Crystal, Symmetry, System, Theory, Remark, Result
oxygen vacancy near the a-Al2O3/a-SiO2 interface, -, "1.2 Å deep in a-Al2O3, measured from interface 2", TASK, one site in one model; shallow levels aren't counted; a lower structure may be missing, stable charge state at the VBM of amorphous Al2O3 2 e; stable defect charge for the Fermi level at the bottom of the conduction band of amorphous Al2O3 -2 e
protonolysis reaction SiCl4(g) + CH3CH2OH(g) → SiCl3OCH2CH3(g) + HCl(g), -, -, ωB97X-D3(BJ), -, new H–Cl bond length in the second product 1.28 angstrom; Mayer bond index for the H-Cl bond formed in the second product 0.99
HBr/Cu2O(111) (7.3 molecules nm⁻² adsorbed on the clean surface), -, 1.24 nm² surface cell, rev-vdW-DF2//r2SCAN+rVV10, "a rebuilt layer, which a real surface needn't reach", "shift of the vacuum level from the unmodified surface, relative to the potential deep in the slab 0.09 eV"
tetragonal SrTiO3, -, "Au replacing Ti, charge 0, spin 1/2, about C1 symmetry, nucleus: Sr with 12 O at 2.62 to 2.97 Å, 3.38 Å from the atom with the most spin", PBEsol on HSE06 geometries, this charge is never the stable one; some of the distortion may be the host's own, electric quadrupole coupling constant of strontium-87 9.00 MHz; spin-up minus spin-down electron count in the atom's Voronoi cell -0.001 electrons
interstitial N at the coincidence interface of tetragonal MoSi2(110) with TiN(001), -, "preferred interstitial site, one solute in every 1.06 nm², 6:12 surface cells coincident, 1.7° twist, TiN lattice strained by 2.7% and -3.8%", r²SCAN, "not checked against measurements; an idealized interface, with no sites tried inside the TiN", "segregation energy, E_seg, with the solute at an interstitial site in bulk MoSi2 as reference (negative for attraction) -3.94 eV"
Ir(111) surface with a (2×2) overlayer of O in fcc hollows at 0.25 ML coverage, -, "band of the antisymmetric Ir-O stretch of O bonded to two Ir and Ru (one mode per cell) at the reacting site after the step RuCp2 → Ru(C5H5)* + C5H5*, cell area 1.0 nm²", r2SCAN+rVV10, not checked against measurements; the product may have lower forms, surface-normal component of the infrared intensity per cell 0.0 km/mol
bare Ru(0001) surface, -, "N atom (bonded to H and 2 C, and to Ru of the surface) of intact adsorbed HNEt2, θ = 0.99 nm⁻²", RPBE ΔSCF on r2SCAN+rVV10 geometries, not checked against measurements, "core-level N 1s binding-energy shift (relative to N bonded to H and 2 C in gaseous HNEt2, after adding the adsorbate-free surface's work function) 0.10 eV"
planar-constrained hexagonal h-Zn0.67Mg0.33O doped with Ce on 4.17% of cation sites and charge-balanced by 4.17% cation vacancies, -, "fully relaxed, single Zn28Mg16Ce2O48 SQS", LDA, not checked against measurements, energy relative to the wurtzite-type (B4) structure 32.1 meV per formula unit
the reaction CHCN* → CHC* + N* on Al/Cu-terminated θ-CuAl2(101), -, -, harmonic transition-state theory on r2SCAN+rVV10//rev-vdW-DF2, the same calculation in rev-vdW-DF2 missed its lab check on barriers; the surface itself rearranges, "log10 kf(200 °C) in s⁻¹ -0.5; log10 kf(300 °C) in s⁻¹ 1.8; log10 kf(400 °C) in s⁻¹ 3.5; log10(k_rev/s⁻¹) at 300 °C, per site at unit coverages 1.6"
amorphous 2:3:1 indium-gallium-zinc oxide, -, "In atom (bonded to 6 O; 3.50 Å from the defect) at an O vacancy with one H 2.5 Å away (charge -1; as H on metal; the missing O was bonded to 2 In, 1 Ga and 1 Zn; the metals nearest to the vacant site are In at 1.6 Å, Ga at 1.7 Å, Zn at 2.3 Å, In at 2.6 Å and In at 3.5 Å)", HSE06 on r2SCAN geometries, "such values missed their lab check, which had only other elements; a learned potential made the glass; metals trap two of the electrons, and in HSE06 such forms are almost never as stable as charge +1", indium-115 quadrupolar coupling C_Q -91 MHz
zircon (ZrSiO4), -, "complex of F replacing O and Al replacing Si, lowest-energy configuration for each charge state", HSEsol, not checked against measurements, (+/0) donor level above the valence band 0.14 eV; pressure coefficient of the energy separation from the VBM up to the (+1/0) level -5 meV/GPa; pressure coefficient of EC − ε(+1/0) 30 meV/GPa
In-Zn-O in the amorphous phase (In:Zn at. ratio 1:2), -, "Zn atom (bonded to 4 O; 2.56 Å from the defect) at an O vacancy holding one H (charge -1; as H on metal; the missing O was bonded to 2 In and 2 Zn; nearest metals In at 1.9 Å, Zn at 2.1 Å, Zn at 2.1 Å, In at 2.2 Å and Zn at 3.5 Å)", HSE06 on r2SCAN geometries, "such values missed their lab check; a learned potential made the glass; it may ionize in a larger cell; metals trap two of the electrons, and in HSE06 such forms are almost never as stable as charge +1", nuclear quadrupole coupling constant C_Q of ⁶⁷Zn -18.5 MHz
hydroxylated α-Al2O3(1-102) slab bearing 4.1 terminal and 4.1 bridged OH per square nanometer of surface, -, "band of the O-H stretch of OH bonded to Al and Hf (the lower in wavenumber of 2 such; one mode per cell) at the reacting site after the step O-H* + HfCl4 → O-HfCl3* + HCl, cell area 1.2 nm²", rev-vdW-DF2, such values missed their lab check in r2SCAN+rVV10; the product may have lower forms, ω_harm 3558 cm^-1
unterminated amorphous InGaZnO4, -, "reaction TiCl4 → TiCl3* + Cl* (dissociative adsorption), 1.16 nm² supercell", RPBE//r2SCAN+rVV10, not checked against measurements; one patch of a glass that a learned potential made, ΔE_ads of the pre-reaction complex (negative when bound) -0.97 eV; product energy relative to the isolated reactants -0.96 eV; ΔE from the isolated reactants to the product at the lowest-energy site found -1.25 eV
Ta, Im-3m, Cr migration by the interstitial mechanism, RPBE on r2SCAN geometries, the same calculation in r2SCAN missed its lab check, "E_saddle,max − E_sub 3.43 eV"
NbSi2, P6222, La replacing Si, optB86b-vdW on r2SCAN geometries, not checked against measurements, "La impurity formation energy, referenced to bulk La and bulk Si 4.06 eV"